We ran LDA on Zn substituting for Al (site 3 of 8) in Al8PAs5Sb2 in Cm (1 in 24) (remark: doubtful: it includes the strain energy of another functional's geometry) and found that its substitution energy is 1.0 eV. We ran LDA on a (100)-oriented TiHfN2 surface in C2/m (9.3 Å film) and found that its work function is 3.2 eV. When a (001)-oriented Ti6CN3 surface in P21/m (8.3 Å film) is calculated with LDA, the density of states within about 0.2 eV of the Fermi level is 0.635 states/eV per atom. When the Ge_Bi defect (site 2 of 2) in Bi4CuTe7 in P-3m1 (1 in 12) is calculated with r2SCAN+D3(BJ), the density of states within about 0.4 eV of the Fermi level is 0.500 states/eV per atom. When the In_Ca defect (site 3 of 3) in Gd4Ca3O9 in R3 (1 in 6) is calculated with r2SCAN, the calculated widest gap near the Fermi level is 1.767 eV and the calculated gap between filled and empty levels is 0.000 eV. When a (11-20)-oriented Al6Cu2AgNi surface in P3m1 (6.2 Å film) is calculated with r2SCAN+rVV10, the surface energy is 1.4 J/m². We ran r2SCAN+D3(BJ) on a (11-20)-oriented GaHgSbTe surface in R3m (11.1 Å film) and found that its electron affinity is 4.1 eV. When the neutral V_Zr defect (site 2 of 2) in CrTi2Zr2N5 in R3m (40-atom cell) is calculated with r2SCAN+rVV10, the density of states within about 0.4 eV of the Fermi level is 0.296 states/eV per atom, the spin polarisation near the Fermi level is -5.45 % and the largest spin moment on one atom is 2.466 μB.